First-principles data

| crystal | space group | case | functional | result |
|---|---|---|---|---|
| Zn₉Sc₂Ca | C2/m, #12 | Au atom occupying a Zn lattice site (Au(Zn)) (site 2 of 3), site fraction 1/27 | r2SCAN | density of states within about 0.4 eV of the Fermi energy 0.537 states/eV per atom |
| Fe6Si | R-3m | Ru substituting for Fe (next to 8 Fe), 1 in 24 | OFR2 | density of states within about 0.4 eV of the Fermi energy 0.763 states/eV per atom; spin polarisation of the electronic states near the Fermi level -11.51 %; net spin magnetization integrated over the cell 52.74 μB; maximum site-projected spin moment 2.446 μB |
| La₂Pd₆BSn | C2/m, #12 | - | PBEsol | density of states within about 0.4 eV of the Fermi energy 0.469 states/eV per atom |
| ScZn2Ga | P4/mmm | Ge substituting for Ga, 25% Ge | LDA | density of states within about 0.4 eV of the Fermi energy 0.470 states/eV per atom |
| La2Cu4Ge3As | P4mm | Zn substituting for Ge (site 1 of 3), 1 in 9 | PBEsol | density of states within about 0.4 eV of the Fermi energy 0.297 states/eV per atom |
| Mo₅VNb₂ | I4/mmm, #139 | - | LDA | density of states within about 0.4 eV of the Fermi energy 0.622 states/eV per atom |
| Ga₂ZnHf₆ | P-62m, #189 | neutral Hf antisite on the Ga site (Hf(Ga)), 27-site supercell | r2SCAN | density of states within about 0.4 eV of the Fermi energy 0.772 states/eV per atom |
| Cr₄ZrHf | F-43m, #216 | - | PBEsol | density of states within about 0.4 eV of the Fermi energy 0.791 states/eV per atom |
| CuAu₈Ge₂ | C2/m, #12 | neutral Cu antisite on the Ge site (Cu(Ge)), 33-site supercell | r2SCAN+SOC | density of states within about 0.4 eV of the Fermi energy 0.290 states/eV per atom |
| Ni₃Pt₄CoSi₄ | Pm, #6 | - | PBEsol | density of states within about 0.4 eV of the Fermi energy 0.304 states/eV per atom |
| Au2Ag5Al | Pbam | neutral Au vacancy, 32-atom cell | r2SCAN-L | density of states within about 0.4 eV of the Fermi energy 0.286 states/eV per atom |
| Bi₄BaO₆Cl₂ | I4/mmm, #139 | neutral vacant O site (Va(O)) (next to 4 Bi), 26-site supercell | HSE03 | density of states within about 0.4 eV of the Fermi energy 0.040 states/eV per atom |